O8 Sn1 Zn6 in Fm-3m was studied in r2SCAN, where its CBM effective mass equals 0.23 m₀.

Within HSE06, a (100) slab of Au1 Ca1 Zn3 (roughly 8 Å in thickness, outermost Au sites occupied by Ag) is found to have a calculated bandgap energy of 0.00 eV.

Within r2SCAN, a (101)-oriented surface of In4 Pd1 Zn1 in P4/mmm (thickness t = 3.7 Å) is found to have a mean nearest-neighbour distance of 2.711 Å, a geometric slab thickness excluding atomic radii of 1.644 Å and a shortest interatomic distance of 2.689 Å.

Within SG4, Mg3 O6 W1 in R-3 is found to have a calculated widest band gap in the vicinity of the Fermi level of 3.354 eV and a calculated ε(lowest unoccupied) − ε(highest occupied) of 3.354 eV.